Simulation summary

Compound  Space group  Case  Theory  Remark  Result
third transition state in the aqueous cleavage of the In-O bond of [In(OH)3-OSi(OH)3]⁻ (a cluster model of a silicate of In) by H3PO4  -  3 further explicit waters, etchant at 1 mol/L, a path on which the metal first binds the new group; at this point: In-O breaks  B3LYP-D4/C-PCM  -  In–O distance to the leaving group 3.265 Å; magnitude of the imaginary frequency ν‡ 71 cm⁻¹
AlN(0001) with a 3:4 ratio of adsorbed F to top-layer Al  -  surface Al atom (bonded to F and 3 N; 1.7 Å below the adsorbate-free surface's top heavy atom; one of 3 alike) beside reacted AlCl3 (split into AlCl2 (on Al and F) and Cl (on Al)), surface concentration Γ = 1.00 nm⁻²  r2SCAN ΔSCF on r2SCAN+rVV10 geometries  its lab check passed, but had no case like this; the slab has an unscreened polarization field; the slab's own field lowers the top's lines by roughly 0.55 eV against the substrate's; other products may be lower  binding energy offset of the aluminum 2p3/2 photoemission peak from the substrate's own peak -0.36 eV; initial-state contribution to the Al 2p3/2 core-level shift relative to the substrate peak -0.78 eV
ZrCo₆Ge₆ (zirconium cobalt germanide)  P6/mmm  crystal structure from r2SCAN  hybrid DFT (HSE06)  -  ⟨v_F⟩ 5.23 ×10⁵ m/s
hydroxylated (0001) surface of α-Al₂O₃ with a bridging OH density of 15.3 nm⁻²  -  Al atom (bonded to C and 2 Cl, and to O of the surface) of intact adsorbed AlMeCl2, surface concentration Γ = 0.73 nm⁻²  PBEsol ΔSCF on r2SCAN+rVV10 geometries  its lab check passed, but had no case like this; its calibration, in a metal, may not carry over  Al 2p3/2 BE (vs. E_vac of the adsorbate-free surface, one-point calibration to experiment) 78.51 eV
an isolated pair of neutral Br and Lu atoms  -  lowest electronic state found, relative to the separate atoms  scalar-relativistic PBE0  not checked against measurements  E_int at R = 0.8 Å 508.3 eV; E_int at R = 0.9 Å 315.4 eV; E_int at R = 1 Å 200.0 eV; E_int at R = 1.1 Å 128.5 eV; E_int at R = 1.2 Å 84.53 eV; E_int at R = 1.3 Å 56.18 eV
SiO2 on diamond(111)  -  C atom (bonded to 1 H at 1.08 Å and 3 C at 1.52 to 1.53 Å; 0.8 Å into the diamond from the interface) in a stack  PBEsol ΔSCF on HSE06 geometries  atoms' shifts narrowly missed their lab check; one small model of the interface  core-level C 1s binding-energy shift (relative to the mean line inside the diamond) -0.60 eV; initial-state part of the C 1s shift (relative to the mean line inside the diamond) -0.97 eV; final-state (screening) part of the C 1s shift (relative to the mean line inside the diamond) 0.37 eV
m-HfO₂  -  Hf-site Be, charge -2, C1 symmetry, local vibrational mode: the 2nd highest of 2  DFT (r2SCAN)  its lab check passed, but had no case like this; may lie within the host's longitudinal optical band  harmonic wavenumber shift Δν for ¹⁸O-for-¹⁶O substitution at one oxygen atom 1.55 Å from the defect's beryllium -16.3 cm⁻¹
antipolar orthorhombic (Pbca) Hf₀.₅Zr₀.₅O₂ doped with 25 cat.% Ti  -  fully relaxed, single Hf₁₂Zr₁₂Ti₈O₆₄ SQS  HSE06 on r2SCAN+rVV10 geometries  not checked against measurements  highest occupied state relative to that of the ferroelectric Pca2_1 phase (anion alignment) -0.08 eV; conduction band edge relative to that of the polar Pca21 phase, with levels aligned at the anions -0.20 eV
SiC  P63mc  Sn on Si's site at the triple Shockley stacking fault (5,3) on (0001), 4H polytype, Zhdanov numbers counted towards the Si face, charge 0  r2SCAN (VASP)  -  defect relaxation volume away from the fault, in the bulk-like region 9.7 Å³
amorphous In-Ga oxide (In:Ga = 1:1)  -  In atom (bonded to 6 O at 2.16 to 2.33 Å), defect-free, quenched sample 2  r2SCAN with semicore states  such values missed their lab check, which had only other elements; a learned potential made the glass  ¹¹⁵In quadrupolar coupling constant C_Q 50 MHz
clean (110) surface of tungsten  -  Cl atom (bonded to Hf, and to W of the surface; one of 3 alike) of intact adsorbed HfCl4, surface concentration Γ = 0.88 nm⁻²  r2SCAN on r2SCAN+rVV10 geometries  -  initial-state Bader charge of Cl (no core hole) -0.65 e; Bader charge on Cl in the core-hole state, including the charge of the hole -0.06 e; ΔN_Bader of the adsorbate (core-hole state minus ground state, overestimates charge transfer) 0.59; initial-state Cl 2p3/2 CLS range over like atoms (max − min) 0.27 eV
the gas-phase reaction Al(N(CH3)2)2F → AlH(N(CH3)2)F + CH3NCH2  -  -  r2SCAN-D4//PBE0-D3(BJ)  not checked against measurements  298 K enthalpy of reaction 169.2 kJ mol⁻¹
gas-phase reaction MoO(NEtMe)4 → MoO(NEtMe)3 + NEtMe  -  -  a collision-limit estimate on PBE0-D3(BJ)  not checked against measurements  upper bound on log10(k∞/s⁻¹) at 200 °C 6.8; upper bound on log10(k∞/s⁻¹) at 300 °C 9.3; upper bound on log10(k∞/s⁻¹) at 400 °C 11.1
CH₃C(O)CHC(CH₂)O on Rh(111) with 23.5 preadsorbed B atoms per nm²  -  supercell area of 1.57 nm²  optB88-vdW//rev-vdW-DF2  the same calculation in rev-vdW-DF2 missed its lab check on clean surfaces; the surface itself rearranges; the layer has a lower arrangement that the search missed; the search may have missed a lower arrangement of the layer  formation energy referenced to gas-phase CH₄, H₂O and H₂ 2.25 eV
hydroxylated α-cristobalite SiO₂(101) with 4.9 single silanols per nm²  -  reaction O-SiMe2(NMe2)* + NH2 → O-SiMe(NMe2)(CH2)* + NH3 (hydrogen abstraction by a radical; following O-H* + SiMe2(NMe2)2 → O-SiMe2(NMe2)* + HNMe2; the grafted Si is bonded to one O of the surface), 1.63 nm² supercell  rev-vdW-DF2//r2SCAN+rVV10  not checked against measurements  adsorption energy before reaction (negative if bound) -0.20 eV; energy of reaction between isolated reactants and isolated products -0.32 eV; energy of reaction from isolated reactants to adsorbed products, before any product desorbs -0.45 eV; energy of desorption of the gaseous product 0.12 eV
parallel-stacked bilayer PtSe₂ (AbC AbC)  -  stacking order: bottom → top, anions: uppercase  DFT (LDA)  not checked against measurements; rough, as the gap is nearly or fully closed  valence band maximum with respect to the top-surface vacuum level -4.944 eV; conduction band minimum relative to the top vacuum level -4.811 eV
gaseous TeHBr⁻  -  doublet, anion of: bromohydridotellurium  ωB97X-D3(BJ)  -  Te–H interatomic distance 1.649 Å; Te–Br interatomic distance 3.026 Å; angle between the Te–Br and Te–H bonds 84 °
amorphous indium gallium zinc oxide with an atomic ratio of In:Ga:Zn = 4:1:1  -  In atom (with a share of the trapped electrons; neighbours O at 2.10, 2.17, 2.24 and 2.29 Å; nearest metal In at 2.92 Å; 1.67 Å from the defect) at an O vacancy holding one H (charge -1; as H on metal; the missing O was bonded to 3 In and 1 Ga; nearest metals In at 1.6 Å, In at 1.7 Å, In at 2.5 Å, In at 3.3 Å and In at 3.4 Å)  r2SCAN ΔSCF  not checked against measurements; a learned potential made the glass; it may ionize in a larger cell; metals trap two of the electrons, and in HSE06 such forms are almost never as stable as charge +1; without the cell's charged background, about 0.2 eV higher per unit of positive charge  ΔE_B(In 3d) with respect to the pristine-film In average -0.59 eV
gaseous ZrEtCl3  -  name: trichloro(ethyl)zirconium  binary-encounter-Bethe (BEB) theory on Hartree-Fock orbitals with an ωB97M-V threshold  not checked against measurements; Hartree-Fock's electronic state may differ from DFT's  total electron-impact ionization cross section at 70 eV 18.0 Å²; total electron-impact ionization cross section at 100 eV 17.5 Å²; total electron-impact ionization cross section at 200 eV 13.7 Å²; total electron-impact ionization cross section at 500 eV 7.98 Å²; total electron-impact ionization cross section at 1000 eV 4.82 Å²
the aqueous cleavage of the Si-O bond of Si(CH3)3-OSi(CH3)3 by water  -  3 further explicit waters, in pure water, direct path with no adduct  PBE0-D3(BJ)/SMD//B3LYP-D4  this method missed its lab check  overall free-energy barrier ΔG‡ (25 °C, largest climb from the reactants or any earlier minimum) 160.6 kJ mol⁻¹; log10 of the Eyring rate constant per bond (s⁻¹) in pure water at 25 °C -15.3
InGaZnO₄ with an amorphous structure  -  O atom (bonded to 1 Ga and 2 Zn; 3.93 Å from the defect) at interstitial H (charge -1; as H on metal; nearest metals Zn at 1.7 Å, Zn at 1.7 Å, Ga at 2.8 Å, Zn at 3.4 Å and Ga at 3.5 Å)  LAK on r2SCAN geometries  such values missed their lab check; a learned potential made the glass; usually not the lowest form at this charge; includes a lasting rearrangement of the glass  ¹⁷O quadrupolar coupling constant C_Q 4.08 MHz
amorphous indium gallium zinc oxide with an atomic ratio of In:Ga:Zn = 2:1:1  -  In atom (with a share of the trapped electrons; neighbours O at 2.11, 2.22, 2.23 and 2.42 Å; nearest metal Zn at 2.56 Å; 2.94 Å from the defect) at an O vacancy holding one H (charge -1; as H on metal; the missing O was bonded to 2 In and 2 Zn; nearest metals Zn at 1.5 Å, Zn at 2.1 Å, In at 2.5 Å, In at 2.5 Å and In at 2.9 Å)  DFT (r2SCAN)  not checked against measurements; a learned potential made the glass; it may ionize in a larger cell; metals trap two of the electrons, and in HSE06 such forms are almost never as stable as charge +1; includes a lasting rearrangement of the glass; without the cell's charged background, about 0.2 eV higher per unit of positive charge; with the core hole its sign may differ  In 1s binding energy shift without final-state effects, relative to the In average in the defect-free film 0.17 eV; In 1s BE shift (initial state only, same atom, defective minus pristine) -0.02 eV
bare Pt(111)  -  one impact of a neutral 14.3 eV Xe atom, incident at 45° from the normal, on a line that passes 1.34 Å from Pt at the top and 1.03 Å from Pt at the top, slab at 0 K, at the moment of the greatest force on the projectile  r2SCAN+rVV10 on r2SCAN geometries  not checked against measurements; one trajectory, not a mean  system potential energy measured from that of the unperturbed target and the free projectile 5.49 eV
the aqueous cleavage of the Si-O bond of SiF3-OSiH3 (a cluster model of SiO2) by H2SO4  -  3 further explicit waters, etchant at 1 mol/L, its parts already together, associative path  ωB97M-V/C-PCM//B3LYP-D4  this method missed its lab check; the change with temperature is unreliable  log10 of the per-bond transition state theory rate in s⁻¹ at 80 °C with 1 M preformed etchant complex 1.4; log10 of the per-bond transition state theory rate in s⁻¹ at 160 °C with 1 M preformed etchant complex 1.8
HfNi2Si2  I4/mmm  -  DFT (r2SCAN)  not checked against measurements  squared Drude plasma frequency (ħω_p)² along a 22.8 eV²; (ħω_p,c)² 44.9 eV²
polar Pca2₁ phase of ZrO₂ with 9.38 cat.% Mg and compensating vacancies on 4.69% of O sites  -  0 GPa, one Zr₂₉Mg₃O₆₁ quasirandom supercell, spatially uniform +P to −P switching, cross-plane oxygen motion through Pbcm  r2SCAN+rVV10  a more distorted form of the stress-free polar phase is lower  average displacement of the anions with respect to the cations 0.809 Å; average effective charge carried by an anion during switching -1.99 e
a-In-Ga-O (cation ratio In:Ga = 3:1)  -  O atom (bonded to 2 In and 1 Ga; 3.08 Å from the defect) at an O vacancy holding one H (charge +1; as H on metal; the missing O was bonded to 4 In; nearest metals In at 2.0 Å, In at 2.4 Å, In at 2.5 Å, In at 2.6 Å and In at 3.2 Å)  DFT (r2SCAN)  such values missed their lab check; a learned potential made the glass  ¹⁷O quadrupolar coupling constant C_Q 4.03 MHz; η (EFG) 0.68
rock-salt LaSe  Fm3̄m  -  PBEsol + Boltzmann transport with electron-phonon scattering  the same calculation in r2SCAN missed its lab check; without dispersion, so weakly bound layers or chains may lie too far apart  phonon-limited electrical resistivity at 295 K 17.7 uOhm cm; λ_mfp at 295 K, from ρλ/ρ_e-ph 6.73 nm
a-Ga-Zn-O (cation ratio Ga:Zn = 2:1)  -  Ga atom (neighbours O at 1.89, 1.89 and 1.91 Å; nearest metal Ga at 2.78 Å; 1.73 Å from the defect) with the most spin in its sphere at an O vacancy (charge +1; the missing O was bonded to 2 Ga and 1 Zn; nearest metals Zn at 1.6 Å, Ga at 1.7 Å, Ga at 2.7 Å, Ga at 3.2 Å and Ga at 3.5 Å)  LAK on r2SCAN geometries  a learned potential made the glass; this form is never the stable one in HSE06  local s spin magnetization inside the PAW sphere 0.123 electrons; p-orbital spin population in the atom's PAW sphere 0.116 electrons; on-site d spin population (PAW sphere) 0.002 electrons
beta-Si3N4  P63/m  Fe migration by the interstitial mechanism, path: the lowest for long-range travel along one line, charge +1  DFT (PBEsol)  not checked against measurements  barrier height for migration 0.52 eV; activation volume for migration (positive when the barrier increases with pressure) 0.8 Å³
aqueous conversion of [Cu(C3H4N2)(H2O)5]²⁺ (octahedral, doublet, ligand bound by 1 ring N, protonated at ring N) to [Cu(C3H4N2)(H2O)4]²⁺ (square pyramidal, doublet, ligand bound by 1 ring N, protonated at ring N)  -  balanced by liquid water; ligand, in any protonation state: pyrazole  PBE0-D3(BJ)/SMD//B3LYP-D4 with no outer waters  not checked against measurements  change in standard Gibbs free energy at 25 °C 4.2 kJ mol⁻¹
amorphous In-Ga-Zn oxide (In:Ga:Zn = 10:1:1)  -  O atom (bonded to 3 In at 2.05 to 2.15 Å), defect-free, quenched sample 2  DFT (r2SCAN)  such values missed their lab check; a learned potential made the glass  ¹⁷O quadrupolar coupling constant C_Q 4.84 MHz; η (EFG) 0.53